DFT results

Formula & Symmetry & Case & Theory & Result \\
\hline
NaBiMo2O6 & Fm-3m, #225 & - & DFT (r2SCAN) & K0 202 GPa \\
LiNbO2 & R3m, #160 & temperature: 300 & Boltzmann equation in PET-MAD, on a structure that the potential relaxed and DFT didn't & fractional contribution of the wave-like channel to κph at T = 300 K from the BTE using a machine-learning potential (MLP) 1.09 %; 4ph share of the total scattering rate of heat-carrying phonons at 300 K (phonon BTE with an ML potential) 19.1 %; phonon mean free path at 50% cumulative lattice thermal conductivity at 300 K (BTE, machine-learning potential) 21.7 nm; lattice thermal conductivity κa at 300 K (Boltzmann transport, ML potential) 20.29 W/(m K); κL along b at 300 K (BTE, MLIP) 20.29 W/(m K); c-axis κ_lat at 300 K from Boltzmann transport with a machine-learned force field 5.20 W/(m K) \\
LiMgAsS4 & I-4 & - & hybrid DFT (HSE06) & computed band gap 3.20 eV \\
Zn2GeSiP4 & I-4 & - & hybrid DFT (HSE06) & mean atomic volume 19.6 Å3/atom \\
Al2CS & I-42d, #122 & - & DFT (r2SCAN) & E_f -0.72 eV/atom \\
CaNb2O4 & Pmm2, #25 & temperature: 300 & Boltzmann equation in PET-MAD, on a structure that the potential relaxed and DFT didn't & phonon mean free path at 50% cumulative lattice thermal conductivity at 300 K (BTE, machine-learning potential) 60.5 nm; lattice thermal conductivity κa at 300 K (Boltzmann transport, ML potential) 25.91 W/(m K); κL along b at 300 K (BTE, MLIP) 10.87 W/(m K); c-axis κ_lat at 300 K from Boltzmann transport with a machine-learned force field 28.01 W/(m K) \\
Ti5Re8Cu & P4/mmm & - & DFT (r2SCAN) & shear modulus G 113 GPa; E 294 GPa \\
Bi(IO3)(SeO3) & P21/c, #14 & - & r²SCAN+rVV10 & mean atomic volume 15.3 Å3/atom \\
ScCo4In (311) surface & F-43m, #216 & - & DFT (r2SCAN) & γ_surf 1.92 J m-2 \\
SrWO2N & Pmma, #51 & - & r²SCAN, from the optical spectrum & intraband plasma energy ħω_p 4.38 eV \\
ZnBe2Te3 & P3m1, #156 & temperature: 300 & Boltzmann equation in PET-MAD, on a structure that the potential relaxed and DFT didn't & fractional contribution of the wave-like channel to κph at T = 300 K from the BTE using a machine-learning potential (MLP) 0.31 %; 4ph share of the total scattering rate of heat-carrying phonons at 300 K (phonon BTE with an ML potential) 11.0 %; phonon mean free path at 50% cumulative lattice thermal conductivity at 300 K (BTE, machine-learning potential) 189.5 nm; lattice thermal conductivity κa at 300 K (Boltzmann transport, ML potential) 26.78 W/(m K); κL along b at 300 K (BTE, MLIP) 26.78 W/(m K); c-axis κ_lat at 300 K from Boltzmann transport with a machine-learned force field 19.58 W/(m K) \\
Mg6Cu2Zn & Immm & - & r²SCAN, with independent particles & k_film(193 nm) 1.49; n (film, λ = 193 nm) 0.31 \\
Pb2Se11 & P1 & - & r²SCAN+rVV10 & magnetic moment 0.00 μ_B/atom \\
HfSe2S & P21/m, #11 & - & vdW-DF-cx & mean atomic volume 21.6 Å3/atom \\
ZnGe2Cl6 & P-31m, #162 & - & DFT (r2SCAN) & E_f -0.98 eV/atom \\
Li6SrBi2Te & R3m, #160 & - & HSE06+D3 & computed band gap 1.17 eV \\